Simulation summary

LaRh$_2$Zn$_4$ (I4/mmm) was studied in r2SCAN, where its net magnetic moment μ equals 0.00 μB/atom.
Within r2SCAN+rVV10, Zr5In3Si (P63/mcm) is found to have a net magnetic moment μ of 0.00 μB/atom.